Computed values

According to HISS + transition-state theory with a kT/h prefactor, a Si dangling bond back-bonded to three Si atoms near the SiO2/Si(001) interface (model 3) (0.8 Å into the Si from interface 2, total charge 0, reaction: Si• + H2O → Si-OH + H) (remark: one path at one site in one model; the bonds that change differ from those named; the released atom ends up bonded, not free; the products have a lower arrangement; not checked against measurements) has a log10 of the reverse-reaction rate per second with zero-point vibrational energy correction, 125 °C of 0.2 and a log10 of the reverse-reaction rate per second with zero-point vibrational energy correction, 400 °C of 5.6.